Si (space group Fd-3m), ordered alloy with B on 1 of 16 Si sites, neutral Si15B cell of symmetry F-43m, in shear on (111) along [11-2], other stresses relaxed by r²SCAN (remark: on a coarse k-mesh that may miss the band edges) -> band gap (from the highest filled to the lowest empty level, so zero if the guest adds carriers, at r2SCAN's highest stress) 0.00 eV
gas-phase reaction SiCl3(OH) → SiCl3 + OH by a collision-limit estimate on CCSD(T)//PBE0-D3(BJ) (remark: not checked against measurements) -> log10 of an upper bound on the high-pressure rate constant in s⁻¹ (200 °C) -41.8, log10 of an upper bound on the high-pressure rate constant in s⁻¹ (300 °C) -31.4, log10 of an upper bound on the high-pressure rate constant in s⁻¹ (400 °C) -24.2